Simulation summary

When a Hf atom (bonded to 8 O at 2.03 to 2.81 Å; 3.0 Å into the amorphous HfO2 from the interface) in a stack of Si(001) with an overlayer of HfO2 is calculated with HSE06 ΔSCF (remark: atoms' shifts narrowly missed their lab check; one small model of the interface; the frozen core made Hf's shifts 21% too large in test molecules), the ΔBE(Hf 4f) vs. the amorphous HfO2 interior mean is 0.01 eV.

We ran rev-vdW-DF2 on Ru(C2H4)/Ru(0001) and found that its adsorbate net charge from Bader charge analysis is -0.29 e, its change in work function due to adsorption of one adsorbate per 1.02 nm² is -0.76 eV and its highest unscaled harmonic adsorbate frequency ω_max is 2930 1/cm.

When a Zn atom (neighbours O at 1.94, 1.96 and 2.01 Å; H at 1.62 Å; nearest metal Zn at 2.99 Å; 1.62 Å from the defect) at interstitial H (charge -1; as H on metal; nearest metals Zn at 1.6 Å, Zn at 1.8 Å, Ga at 2.6 Å, Zn at 2.7 Å and In at 3.2 Å) in amorphous InGaZnO4 is calculated with r2SCAN meta-GGA (remark: not checked against measurements; a learned potential made the glass; usually not the lowest form at this charge; without the cell's charged background, about 0.2 eV higher per unit of positive charge; with the core hole its sign may differ), the initial-state Zn 1s core-level shift (CLS) from the mean Zn binding energy in the defect-free film is -0.14 eV and the initial-state ΔBE(Zn 1s) vs. the same atom without the defect is -0.35 eV.

We ran r²SCAN+rVV10 on an Al adatom on suspended graphene with a double vacancy in which 4 of the edge carbons are substituted by O (relaxed adsorption geometry) and found that its electrons lost by Al according to Bader charge analysis is 1.02 e and its shortest Al–O distance d_min is 2.10 Å.

We ran PBEsol + Landauer transport on the two-terminal structure with hcp Ru(0001) leads joined by a B1-phase HfN(001) film of 4 atomic planes (stack listed bottom to top, 5:3:5 surface unit cells, maximum strain 2.3%, twist between close-packed rows of successive crystals 14° then 14°) (remark: the same calculation in r2SCAN missed its lab check on sharp joins of pure metals; an idealized interface) and found that its area-specific resistance is 3.04 fΩ m², its mean reflection coefficient for electrons is 83.6 % and its Landauer conductance per unit cross-sectional area is 0.2756 ×10¹⁵ S/m².

When [Fe(S2O3)(H2O)5]+ (solvent: water) (octahedral, sextet, ligand bound by 1 S; ligand, in any protonation state: thiosulfate) is calculated with B3LYP-D4/C-PCM with no outer waters, the r(O–H) for the most positive H is 0.973 Å, the zero point energy EZP is 368.5 kJ mol⁻¹ and the CN(Fe) is 6.

When AB-type thermal ALD of Rh on Rh(211) (A = [RhCl(PF3)2]2, B = Si2H6) (doses: 10 Pa for 2 s then 100 Pa for 10 s, with 5 s purges) is calculated with a mean-field microkinetic model on r²SCAN+rVV10//rev-vdW-DF2 (worse than guessing on published processes) (remark: this model missed its lab check; every site acts as a step edge in the model; some by-products' volatility is assumed; saturation is unsure, as dense layers rebuild the surface; the slab's lower magnetic state isn't used; unlimited, CVD-like growth from an endless supply of gas, with solid Rh2Si favoured), the net Rh deposition per ALD cycle at 200 °C is 40 atoms/nm².

We ran HISS on Ga vacancy near the pseudomorphic Al0.5Ga0.5N/GaN(0001) interface (6.0 Å deep in Al0.5Ga0.5N, from interface 2 (N-polar (000-1) GaN against Al0.5Ga0.5N), 4-fold N coordinated) (remark: one site in one model; shallow levels aren't counted; a nearby site is lower; a lower state of another sort isn't counted; the defect moves or rebonds away from this site; includes a wider rearrangement of the stack; a broken-symmetry spin state) and found that its stable charge state q at EF = EV (GaN) is 4 e and its q(EF = E_CBM), GaN is -3 e.

We ran HSE06+rVV10 on r²SCAN+rVV10 geometries on one Cu atom on free-standing pristine monolayer h-BN, at 2% biaxial tension (where it lands, in a periodic sheet of 72 atoms) and found that its HOMO level, with the atom-side vacuum level as zero is -4.17 eV and its LUMO energy referenced to vacuum at the atom-bearing face is -2.31 eV.

When an O atom (neighbours In at 2.02 Å (which has 6 O), In at 2.04 Å (5 O), In at 2.06 Å (4 O); 2.4 Å from the defect) at interstitial H (charge -1; as H on metal; nearest metals In at 1.9 Å, In at 2.0 Å, In at 3.2 Å, In at 3.4 Å and In at 3.5 Å) in a-In-Ga-O (cation ratio In:Ga = 3:1) is calculated with r²SCAN ΔSCF (remark: not checked against measurements; a learned potential made the glass; usually not the lowest form at this charge; without the cell's charged background, about 0.2 eV higher per unit of positive charge), the O 1s XPS binding energy shift vs. the mean over O atoms in the defect-free film is -0.64 eV.

We ran HSE06-D3//r²SCAN+rVV10 on atomic O adsorbed on chlorinated α-Al2O3(0001), with 5.1 terminal Cl and 5.1 bridging OH per nm² (coverage 0.73 per nm²) (remark: not checked against measurements; at best metastable, as a reacted form is lower in r2SCAN+rVV10; a bond of the surface opens) and found that its ΔE_ads (negative means binding) is -1.47 eV and its E_ads (vs. ½ O2) is 1.24 eV.

When Ni-doped polar orthorhombic ZrO2 (Pca2₁) with Ni on 6.25% of cation sites and charge-compensating vacancies on 3.12% of O sites (fully relaxed (zero stress), one Zr30Ni2O62 SQS realization, single ferroelectric domain, Voigt axes 1 ∥ long lattice vector and 3 ∥ P counted from fluorite) is calculated with r2SCAN meta-GGA (remark: not checked against measurements), the elastic constant C44 is 69 GPa, the elastic constant C55 is 63 GPa and the elastic constant C66 is 86 GPa.

When Si(OSiH3)2(CH3)–OSiH3 + OH⁻(aq) (Si–O cleavage, low-k SiCOH cluster model) (associative pathway, 3 additional explicit waters, etchant concentration 1 mol/L) is calculated with DLPNO-CCSD(T)/CBS//B3LYP-D4 plus ωB97M-V/SMD solvation (remark: this method missed its lab check), the ΔG(separated reactants → reactant complex) at 25 °C is 45.6 kJ mol⁻¹, the G_rel of the 1st TS (forming Si–O bond, 25 °C, zero at separated reactants) is 64.3 kJ mol⁻¹, the relative Gibbs energy of the intermediate adduct (25 °C, separated reactants taken as zero) is 28.0 kJ mol⁻¹, the free energy of the second transition state (Si–O bond breaking) relative to the isolated reactants at 25 °C is 46.2 kJ mol⁻¹ and the Gibbs free energy of the product complex relative to the separated reactants at 25 °C is -1.6 kJ mol⁻¹.

When FeSi-type PdAl (monocrystalline with (001) top facet, current flow along [100], zero surface specularity) is calculated with r²SCAN + a Boltzmann size-effect model (remark: not checked against measurements; its bulk resistivity comes from a calculation that missed its lab check; leaves out conduction by topological surface states), the resistivity of a 5 nm wide square wire at 295 K is 47.4 μΩ-cm, the resistivity of a 10 nm wide square wire at 295 K is 31.5 μΩ-cm and the resistivity of a 20 nm wide square wire at 295 K is 22.7 μΩ-cm.

We ran r²SCAN on HSE06 geometries on a P substitutional on Al (P_Al) in 2H-aluminium nitride (charge -1, spin 1/2, about Cs symmetry, nucleus: N with 4 Al at 1.88 to 1.91 Å, 3.29 Å from the atom with the most spin, mean of 2 alike) (remark: this charge is never the stable one; in a test radical the isotropic part was over 25% off the all-electron value) and found that its ¹⁴N isotropic hyperfine coupling constant is 4.66 MHz and its b(¹⁴N) in A∥ = a + 2b is 0.72 MHz.

We ran r²SCAN+rVV10 on ZrO2, polar orthorhombic Pca21 structure, O sublattice 6.25% vacant with no charge compensation (cell and ions relaxed to zero stress, Zr32O60 cell, single-domain state, 1 along the long axis, 3 along P measured from the fluorite phase) (remark: not checked against measurements) and found that its piezoelectric modulus d33 is -7.4 pm/V, its piezoelectric modulus d31 is -0.5 pm/V, its piezoelectric modulus d32 is -2.5 pm/V, its piezoelectric modulus d15 is -2.2 pm/V, its piezoelectric modulus d24 is 7.8 pm/V and its d33,f of a substrate-clamped film along the c axis is -8.55 pm/V.

We ran r²SCAN+rVV10 on the reaction CH3* + H* → CH4(g) (recombinative desorption) at the two atoms of one dimer (Si-CH3 and Ge-H) on otherwise Cl-terminated Si(001)-(2×1) (lateral cell size 2.36 nm²) (remark: other bonds change too; the surface rearranged as it relaxed) and found that its TS bond length of the new C-H bond is 1.43 Å, its saddle-point distance R(Si···C) of the bond broken in the reaction is 2.08 Å, its saddle-point distance R(Ge···H) of the bond broken in the reaction is 2.00 Å and its TS imaginary frequency (lower bound) is 1197 1/cm.

We ran HISS + transition-state theory with a kT/h prefactor on a regular O atom near the interface of amorphous SiO2 on amorphous InGaZnO4 (1.5 Å into the amorphous SiO2 from interface 2, total charge +1, reaction: among the atoms of O-H, a step that breaks Ga-O, Zn-O, Zn-O and O-H and forms Ga-O and O-H) (remark: one path at one site in one model; a more direct path may be much lower; an end point may not be fully relaxed; more than one step, with one saddle converged; not checked against measurements) and found that its log10(k_reverse [s⁻¹]) at 125 °C, incl. ZPE is -0.9 and its log10(k_reverse [s⁻¹]) at 400 °C, incl. ZPE is 5.0.

When the reaction Sn (second layer) + Si (top layer) → Sn (top layer) + Si (second layer) (direct exchange between the top two layers; the two bonded atoms swap places directly, with no adatom or vacancy to help) on Si(001)-(2×1)-Cl surface (lateral cell area of 2.36 nm²) is calculated with r²SCAN+rVV10, the ZPVE correction to the activation barrier is -0.04 eV and the ZPE(final state) − ZPE(initial state) is -0.01 eV.

When one impact of a neutral 14 eV Ar atom on graphite cut parallel to the (0001) plane (configuration of maximum force on the projectile, approach at 60° from perpendicular, extrapolated incoming path passing two first-layer C atoms at 1.80 and 0.95 Å, target temperature 0 K) is calculated with r²SCAN+rVV10 on r²SCAN geometries (remark: not checked against measurements; one trajectory, not a mean), the potential energy U, with U = 0 for the slab at rest and the projectile infinitely far away is 2.84 eV.

When the reaction OH* + MeSO3H → O3SMe* + H2O (surface group's replacement) on hydroxylated bixbyite Y2O3(111), with 3.1 bridging OH per nm² (1.94 nm² cell) is calculated with HSE06-D3(BJ)//r²SCAN+rVV10 (remark: not checked against measurements), the reaction energy at the most stable site found, from separated reactants to separated products is -2.16 eV.

We ran DFT-LDA on Pb-doped tetragonal (P42/nmc) Hf0.5Zr0.5O2 with Pb on 9.38% of cation sites and compensating vacancies on 4.69% of O sites (zero external stress, random alloy modelled by one Zr15Hf14Pb3O61 SQS) (remark: not checked against measurements; the tetragonal cell is distorted, and is tetragonal only on average) and found that its average high-frequency dielectric constant ε∞ is 5.49.

When O interstitial in a TiN(001)/monoclinic ZrO2(010)/TiN(001) stack (d = 2.1 Å from the electrode's outermost plane, interface 2, 9.2×10¹³ cm^-2) is calculated with HSE06 hybrid DFT (remark: one site in one model; the defect moves or rebonds away from this site; includes a wider rearrangement of the stack; only its sign was checked against measurements), the electron Schottky barrier shift (positive if the effective work function rises) is 0.15 eV.

When Si–N bond cleavage by aqueous OH⁻ in the silicon nitride cluster model Si(NH2)2F-N(SiH3)2 (associative pathway, 3 additional explicit waters, etchant concentration 1 mol/L) is calculated with ωB97M-V/C-PCM//B3LYP-D4 (remark: this method missed its lab check), the ΔG(separated reactants → reactant complex) at 25 °C is 41.1 kJ mol⁻¹, the first transition-state free energy with respect to infinitely separated reactants (silicon–oxygen bond formation and hydrogen transfer, 25 °C) is 48.9 kJ mol⁻¹, the relative Gibbs energy of the intermediate adduct (25 °C, separated reactants taken as zero) is -9.6 kJ mol⁻¹, the free energy of the second transition state (Si–N bond breaking) relative to the isolated reactants at 25 °C is 37.2 kJ mol⁻¹ and the Gibbs free energy of the product complex relative to the separated reactants at 25 °C is -28.4 kJ mol⁻¹.